Computed values

Calculations on CF2 on H-covered GaN(0001) where H occupies 3/4 of the top-layer Ga atoms (coverage 0.95 per nm², reacted: CHF2 (with H from the surface, on Ga)) with ωB97M-V//r²SCAN+rVV10 (remark: not checked against measurements; the slab has an unscreened polarization field; other products may be lower) yield a reactive adsorption energy from the gas (negative if exothermic) of -2.68 eV.